DFT results

rhombohedral RbYS2(10-11)/cubic Si(100)
functional: r2SCAN+rVV10
work of separation: 0.991 J/m²
shortest distance across: 2.21 Å
interface dipole: -2.32 eV

CuCaGe2 (space group Cmcm), (111) surface
functional: r2SCAN
surface energy: 0.84 J/m²

monolayer InOBr stacked on monolayer PtTeSe
functional: HSE06 with r2SCAN's spin-orbit shift
theoretical lower sheet's gap: 1.13 eV
theoretical upper sheet's gap: 3.65 eV

cubic Al(100)/rhombohedral TlBiTe2(10-11), fit 4
functional: r2SCAN+rVV10
shortest distance across: 2.69 Å
interface dipole: 0.366 eV

cubic Pt(100)/orthorhombic BiCuS2(001), fit 2
functional: r2SCAN+rVV10
remark: this method failed a lab check: work of separation
work of separation: 2.14 J/m²

monoclinic ZrSe3(001)/orthorhombic Ta3N5(001)
functional: r2SCAN+rVV10
work of separation: 0.587 J/m²
shortest distance across: 2.84 Å
interface dipole: 0.0103 eV

B27 HfB
functional: r2SCAN+rVV10
formation energy: -0.82 eV per atom
measured: HfB (phase not stated): formation enthalpy = -47 kcal/mol (298 K)

R-3m KErS2(10-14) on Fm-3m Rb2Se(110)
functional: r2SCAN+rVV10
work of separation: 0.386 J/m²
shortest distance across: 2.95 Å
interface dipole: 1.01 eV